Computed values

When P at the (11-21)[1-100] symmetric tilt grain boundary of hcp Ru (one solute atom per 0.84 nm²) is calculated with r2SCAN (remark: not checked against measurements; the host has moments that may be an artifact), the free-surface segregation energy from a substitutional site in bulk Ru (negative if bound) (solute at its most stable site on either fracture surface) is -3.39 eV.